DFT results

| compound | symmetry | functional | calculated band gap [eV] | expt. |
|---|---|---|---|---|
| ZnSiAs₂ | Ama2 | HSE06 | 0.00 | ZnSiAs2 (chalcopyrite, I-42d): band gap 1.7 eV (298 K) |